| Crystal | System | Functional | Remark | Stable charge across the gap of Si [e] |
|---|---|---|---|---|
| O vacancy with added OH near the interface of SiO2 on Si(001) (model 2) | 0.8 Å from interface 1 on the Si side | r2SCAN meta-GGA | one site in one model; shallow levels aren't counted; a lower structure may be missing | 1 |